Calculated properties

| Compound | Case | Theory | Remark | Result |
|---|---|---|---|---|
| perovskite SrTiO3 with 1 Zr for Ti in 4 formula units | (001) film clamped to the lattice of SrRuO3, space group P4 | DD-PBE0 on r²SCAN+rVV10 geometries | not checked against measurements; functionals give different space groups; for one orientation of the dopants | calculated band gap 3.68 eV |
| polar orthorhombic (Pca21) Hf0.5Zr0.5O2 with Y on 6.25% of the cation sites and compensating vacancies on 1.56% of the O sites | (111) film, -1% biaxial strain, one Hf15Zr15Y2O63 SQS | HSE06 on r²SCAN+rVV10 geometries | not checked against measurements | calculated band gap (counting any defect levels) 4.88 eV |
| layered hexagonal ZnO co-doped with 25 cat% Li and 25 cat% Sc, held flat | zero stress, one Zn24Li12Sc12O48 special quasirandom structure (SQS) | r2SCAN | the same calculation in HSE06 missed its lab check | calculated band gap (counting any defect levels) 1.86 eV |
| Si-substituted Pca2₁ HfO2, 6.25% of cation sites | (001) film, -2% biaxial strain, one Hf30Si2O64 SQS | HSE06 on r²SCAN+rVV10 geometries | not checked against measurements | calculated band gap (counting any defect levels) 5.96 eV |
| La,Ge-codoped t-Hf0.5Zr0.5O2 (P42/nmc) with 12.5% La and 6.25% Ge on the cation sublattice and 3.12% of O sites vacant for charge compensation | zero stress, one Hf13Zr13La4Ge2O62 special quasirandom structure (SQS) | PBEsol | not checked against measurements; the tetragonal cell is distorted, and is tetragonal only on average | calculated band gap (counting any defect levels) 3.80 eV |
| zincblende ZnO with 4.17% Be cation substitution | zero stress, one Zn46Be2O48 special quasirandom structure (SQS) | r²SCAN+rVV10 | the same calculation in HSE06 missed its lab check | calculated band gap (counting any defect levels) 1.25 eV |
| SrHfO3 (perovskite, 8 f.u.) with 1 Al-for-Hf and 1 Ta-for-Hf substitutions | space group P-1, lowest-energy configuration sampled, fully relaxed at zero pressure | DD-PBE0 on r²SCAN+rVV10 geometries | not checked against measurements | calculated band gap 5.49 eV |
| Ta:HfO2, monoclinic P21/c, with Ta on 12.5% and compensating vacancies on 3.12% of the cation sites | zero stress, one Hf27Ta4O64 special quasirandom structure (SQS) | HSE06 | not checked against measurements | calculated band gap (counting any defect levels) 5.24 eV |
| GaN (wurtzite), Gd content 33.3% of cation sites | zero stress, single Ga32Gd16N48 SQS, homogeneous polarization switching via the nonpolar h-BN-like phase | HSE06 on r²SCAN+rVV10 geometries | 4f levels left out | calculated band gap (at the transition state) 2.20 eV |
| perovskite SrTiO3 with 1 Hf for Ti in 4 formula units | (110) film at 0% biaxial strain, space group P1 | DD-PBE0 on r²SCAN+rVV10 geometries | not checked against measurements; for one orientation of the dopants | calculated band gap 3.89 eV |
| magnesium and titanium co-doped zinc blende Al0.67Sc0.33N, 2.08 at.% Mg and 2.08 at.% Ti on the cation sublattice | zero stress, one Al30Sc16TiMgN48 special quasirandom structure (SQS) | HSE06 on r²SCAN+rVV10 geometries | this method missed its lab check | calculated band gap (counting any defect levels) 3.72 eV |
| wurtzite Al0.67Sc0.33N with Ge on 6.25% of the cation sites and compensating vacancies on 2.08% of the cation sites | stress-free, one quasi-random Al28Sc16Ge3N48 cell | PBEsol | the same calculation in HSE06 missed its lab check | calculated band gap (counting any defect levels) 2.50 eV |
| polar orthorhombic (Pca21) ZrO2 with La on 6.25% of the cation sites, Si on 3.12% of the cation sites and compensating vacancies on 1.56% of the O sites | stress-free, one quasi-random Zr29La2SiO63 cell | HSE06 | not checked against measurements; the polar phase is strongly distorted | calculated band gap (counting any defect levels) 5.24 eV |
| rock salt-type GaN:Zn,Ti (8.33% Zn, 8.33% Ti, relative to all cations) | zero stress, one Ga40Zn4Ti4N48 special quasirandom structure (SQS) | HSE06 on r²SCAN+rVV10 geometries | this method missed its lab check | calculated band gap (counting any defect levels) 2.30 eV |
| polar orthorhombic (Pca21) Hf0.5Zr0.5O2 with Gd on 3.12% of the cation sites and Ta on 3.12% of the cation sites | stress-free, one quasi-random Hf15Zr15GdTaO64 cell | HSE06 | not checked against measurements; 4f levels left out | calculated band gap (counting any defect levels) 5.39 eV |
| 180° ferroelectric domain wall lying in the (31-40) plane of wurtzite SiC | kinked IDB*, kink spacing 3½ cells, migrating by kink motion, -2% biaxial strain perpendicular to the polar axis | HSE06 on r²SCAN+rVV10 geometries | not checked against measurements; small changes of the gap are unreliable | calculated band gap (of a single domain, on the supercell's k-mesh) 2.99 eV; calculated band gap (with the walls, on the supercell's k-mesh) 3.11 eV; valence band edge relative to a single domain's -0.03 eV; conduction band edge relative to a single domain's 0.09 eV |
| tetragonal (P42/nmc) HfO2 doped with 6.25 at.% Ti (cation basis) | Hf30Ti2O64 SQS supercell, one configuration, matched to the polar phase's (001) plane at -3% biaxial strain, own lowest-energy orientation | HSE06 on r²SCAN+rVV10 geometries | not checked against measurements; the tetragonal cell is distorted, and is tetragonal only on average | calculated band gap (counting any defect levels) 5.21 eV |
| wurtzite Al0.67Sc0.33N with Ca on 4.17% of the cation sites and Si on 4.17% of the cation sites | stress-free, one quasi-random Al28Sc16Si2Ca2N48 cell, uniform polarization reversal through the layered hexagonal structure | HSE06 on r²SCAN+rVV10 geometries | - | calculated band gap (at the transition state) 2.90 eV |
| tetragonal (P42/nmc) Hf0.5Zr0.5O2 with Y on 6.25% of the cation sites, Sc on 6.25% of the cation sites and compensating vacancies on 3.12% of the O sites | stress-free, one quasi-random Hf14Zr14Y2Sc2O62 cell | r²SCAN+rVV10 | not checked against measurements | calculated band gap (counting any defect levels) 4.52 eV |
| Ti-substituted Pca2₁ ZrO2, 6.25% of cation sites | Zr30Ti2O64 SQS (one configuration), (001) film strained biaxially by +3%, collective polarization reversal with role reversal of polar and spacer layers | HSE06 on r²SCAN+rVV10 geometries | - | calculated band gap (at the transition state) 4.78 eV |
| Al-doped rutile TiO2 with 2 Al replacing Ti and 1 O vacancy per 8 formula units | lowest-energy configuration found, (101) film under 0% biaxial strain, space group Cm | r²SCAN+rVV10 | not checked against measurements | calculated band gap 2.57 eV |
| polar orthorhombic (Pca21) ZrO2 with Mg on 3.12% of the cation sites and compensating vacancies on 1.56% of the O sites | Zr31MgO63 SQS supercell, one configuration, matched to the polar phase's (001) plane at +2% biaxial strain, own lowest-energy orientation | r2SCAN | not checked against measurements | calculated band gap (counting any defect levels) 4.10 eV |
| GaN (wurtzite), Lu content 8.33% of cation sites | (0001) film biaxially strained by -2%, one Ga44Lu4N48 SQS, P reversal in 48 f.u., lowest path found, path unconstrained | HSE06 on r²SCAN+rVV10 geometries | - | calculated band gap (at the transition state) 3.27 eV |
| polar orthorhombic (Pca21) HfO2 with Sc on 9.38% of the cation sites and P on 9.38% of the cation sites | zero stress, one Hf26Sc3P3O64 special quasirandom structure (SQS) | r2SCAN | not checked against measurements | calculated band gap (counting any defect levels) 4.36 eV |
| rutile TiO2 codoped with 1 Al_Ti and 1 Sb_Ti per 8 f.u. | minimum-energy arrangement among those tried, cell and ions relaxed to zero stress, Imm2 | DD-PBE0 on r²SCAN+rVV10 geometries | not checked against measurements | calculated band gap 3.30 eV |
| tetragonal (P42/nmc) ZrO2 with Sn on 25% of the cation sites | stress-free, one quasi-random Zr24Sn8O64 cell | HSE06 on r²SCAN+rVV10 geometries | not checked against measurements; the tetragonal cell is distorted, and is tetragonal only on average | calculated band gap (counting any defect levels) 5.11 eV |
| antipolar orthorhombic (Pbca) ZrO2 with Al on 6.25% of the cation sites, compensating vacancies on 1.56% of the O sites and uncompensated vacancies on 3.12% of the O sites | stress-free, one quasi-random Zr30Al2O61 cell | HSE06 on r²SCAN+rVV10 geometries | not checked against measurements | calculated band gap (counting any defect levels) 2.05 eV |
| Be-doped rock-salt MgO (2 Be replacing Mg in 16 formula units) | single SQS, (111) film under +1% biaxial strain, space group P1 | HSE06 on r²SCAN+rVV10 geometries | not checked against measurements | calculated band gap 6.26 eV |
| P21/c monoclinic phase of Hf0.5Zr0.5O2 with Dy dopants at 6.25% of cation sites and charge-neutralizing O vacancies at 1.56% of sites | zero stress, one Hf15Zr15Dy2O63 special quasirandom structure (SQS) | LDA | not checked against measurements; 4f levels left out | calculated band gap (counting any defect levels) 3.65 eV |
| zincblende AlN with 4.17% Dy cation substitution | zero stress, one Al46Dy2N48 special quasirandom structure (SQS) | HSE06 on r²SCAN+rVV10 geometries | this method missed its lab check; 4f levels left out | calculated band gap (counting any defect levels) 4.35 eV |
| TiO2 in the rutile structure | (110) film strained 50% of the way to the lattice of MoO2, space group Imma | HSE06 on r²SCAN+rVV10 geometries | not checked against measurements | calculated band gap 3.50 eV |
| wurtzite Al0.75Sc0.25N with In on 16.7% of the cation sites | stress-free, one quasi-random Al28Sc12In8N48 cell | HSE06 on r²SCAN+rVV10 geometries | this method missed its lab check | calculated band gap (counting any defect levels) 3.95 eV |